[DFT-LDA] NbSnHf₂Se₈ (space group P3m1, No. 156) (remark: doubtful: it includes the strain energy of another functional's geometry): energy of formation = -0.95 eV per atom
[HSE] Ga₄Cu₂YCa (space group Amm2, No. 38) (remark: doubtful: it includes the strain energy of another functional's geometry): energy of formation = -0.48 eV per atom